Computed values

| Crystal | System | Functional | Remark | Result |
|---|---|---|---|---|
| oxygen vacancy with incorporated fluorine near the interface of amorphous SiO₂ on amorphous InGaZnO₄, model 2 | a-SiO₂ side of interface 2, d = 0.5 Å | r²SCAN | one site in one model; includes a wider rearrangement of the stack; not checked against measurements | binding energy of F relative to a free F atom (positive if bound), charge state +1 before and after binding 6.92 eV; E_bind of F (isolated-atom reference, positive = stable against loss of the atom), E_F at the amorphous InGaZnO₄ VBM 4.68 eV; energy released on binding a free F atom, with the Fermi level at mid-gap of amorphous InGaZnO₄ 5.44 eV; energy required to remove the F atom to a free atom, with the Fermi level at the CBM of amorphous InGaZnO₄ 6.19 eV |
| an O vacancy with added F near the interface of amorphous Al2O3 on amorphous InGaZnO4 | 2.0 Å into the amorphous Al2O3 from interface 2 | HSE06 | one site in one model; a lower structure may be missing; not checked against measurements | E_bind of F (isolated-atom reference, positive = stable against loss of the atom), E_F at the amorphous InGaZnO₄ VBM 2.59 eV; energy released on binding a free F atom, with the Fermi level at mid-gap of amorphous InGaZnO₄ 3.91 eV; energy required to remove the F atom to a free atom, with the Fermi level at the CBM of amorphous InGaZnO₄ 5.22 eV |
| a Si dangling bond (backed by two O and one Si) with added F near the interface of SiO2 on Si(110) | 1.4 Å into the amorphous SiO2 from interface 1 | r²SCAN | one site in one model; the site was built around H, so may be tight; a lower structure may be missing; not checked against measurements | binding energy of F relative to a free F atom (positive if bound), charge state 0 before and after binding 6.70 eV; binding energy E_b with respect to a free F atom (E_F at the Si VBM, E_b > 0 if bound) 6.41 eV; energy required to remove F as a free atom with E_F at the center of the Si bandgap 6.70 eV; E_bind (isolated F atom reference, E_F = E_CBM(Si), > 0 if bound) 6.70 eV |
| V_O with added F near the a-HfO₂/a-InGaZnO₄ interface | a-HfO₂ side of interface 1, d = 5.7 Å | HISS | one site in one model; a lower structure may be missing; not checked against measurements | E_bind of F (isolated-atom reference, positive = stable against loss of the atom), E_F at the amorphous InGaZnO₄ VBM 1.72 eV; energy released on binding a free F atom, with the Fermi level at mid-gap of amorphous InGaZnO₄ 3.50 eV; energy required to remove the F atom to a free atom, with the Fermi level at the CBM of amorphous InGaZnO₄ 5.27 eV |